Simulation summary

## WOBr3 (C2/m)
rVV10 results
electronic DOS in a window of about ±0.2 eV centered on the Fermi energy: 0.974 states/eV per atom

## ZrSi2 (Cmcm), +1.5% uniaxial strain along [100]
DFT-LDA results
electronic DOS in a window of about ±0.2 eV centered on the Fermi energy: 0.269 states/eV per atom

## LaFeMnSi2 (I-4m2)
DFT (PBEsol) results
electronic DOS in a window of about ±0.2 eV centered on the Fermi energy: 0.639 states/eV per atom
spin polarization near the Fermi level: -14.97 %
maximum spin magnetic moment on a single atom: 2.130 μ_B

## HfSnSe2Te2 (C2/m), +2% biaxial strain in the (100) plane
HSE06+D3(BJ) results
electronic DOS in a window of about ±0.2 eV centered on the Fermi energy: 0.271 states/eV per atom
energy relative to the unstrained structure: 4.999 meV/atom
avg. in-plane stress (+ = tension): 1.566 GPa